rhombohedral Cu7S3Cl4 (R3, No. 146)
functional: r2SCAN, from the optical spectrum
plasma frequency ωp of the free electrons: 2.06 eV

orthorhombic Mo2C8O2NCl4 (Amm2, No. 38)
functional: r2SCAN, from the optical spectrum
plasma frequency ωp of the free electrons: 3.46 eV

TeSe (P4/nmm)
functional: r2SCAN+rVV10, from the optical spectrum
plasma frequency ωp of the free electrons: 6.46 eV

rhombohedral GaInAu (R-3m, No. 166)
functional: r2SCAN, from the optical spectrum
plasma frequency ωp of the free electrons: 7.31 eV

Na2CrO2 (P-3m1)
functional: r2SCAN, from the optical spectrum
plasma frequency ωp of the free electrons: 3.42 eV

triclinic AlK6O3 (P-1, No. 2)
functional: r2SCAN, from the optical spectrum
plasma frequency ωp of the free electrons: 2.41 eV

trigonal Ba2C6N (P-3m1, No. 164)
functional: r2SCAN, from the optical spectrum
plasma frequency ωp of the free electrons: 4.00 eV

orthorhombic C20H56Br (Cmm2, No. 35)
functional: r2SCAN, from the optical spectrum
plasma frequency ωp of the free electrons: 1.85 eV

SrTa3O8 (Cmmm)
functional: r2SCAN, from the optical spectrum
plasma frequency ωp of the free electrons: 2.71 eV

tetragonal Au2CaSi2 (I4/mmm, No. 139)
functional: r2SCAN, from the optical spectrum
plasma frequency ωp of the free electrons: 5.72 eV

CaDyTe2 (P4/mmm)
functional: r2SCAN, from the optical spectrum
plasma frequency ωp of the free electrons: 4.31 eV

orthorhombic SnPdMg (Pnma, No. 62)
functional: r2SCAN, from the optical spectrum
plasma frequency ωp of the free electrons: 4.16 eV